Computed values

crystal, space group, case, method, calculated E_gap [eV], experimental value
HgZn₂SSe₂ (100) surface, #119, 6.0 Å slab, hybrid DFT (HSE06), 2.07, -
Sr3Pd6Sn3AsP2, Fmm2, -, PBEsol+DMFT, 0.00, -
MoNi₂Si₂, #127, -, HISS, 0.00, -
NiTi (100) surface, #62, 10.2 Å slab, DFT (r2SCAN), 0.00, "bulk NiTi (phase not stated): band gap = 0 eV (metallic, no gap)"
Ca5S4Se, C2/m, "(010) surface, 8.0 Å film", HSE12s, 3.17, -
Sb2S2Te, R-3m, "sheet, 3 layers", r2SCAN+D4, 1.03, -
MgAgAs-type ErNiSb (110) surface, -, 4.4 Å slab, DFT (PBEsol), 0.00, -
ScNi₃Ga₂ (101̄0) surface, #194, 3.5 Å slab, DFT (PBEsol), 0.00, -
Cu₂SiSe₃, #36, -, r2SCANh, 1.62, -
AuInSn, F-43m, "(110) surface, 11.7 Å film", hybrid DFT (HSE06), 0.00, -
AcSCl (110) surface, #216, 12.3 Å slab, HISS, 4.54, -
vanadium(III) oxyfluoride, #62, -, MS1, 1.41, -